First-principles data

According to r²SCAN, LiMgAs (space group F-43m) has a magnetic moment of 0.00 μB/atom.
At the r²SCAN's bands with HSE06's correction to the gap (with spin-orbit coupling) level, AlInO3 (space group P6_3/mmc, no. 194) (temperature: 300, carriers: electrons, doping: 19) shows a computed SOC-corrected band gap of 4.06 eV.
At the r²SCAN level, BeGa2O4 (space group Fd-3m, no. 227) shows a cell volume per atom of 9.0 A^3/atom.
At the r²SCAN level, a (2 1 0)-oriented surface of GaMn2Ta (space group Fm-3m, no. 225) shows a surface energy of 1.97 J/m².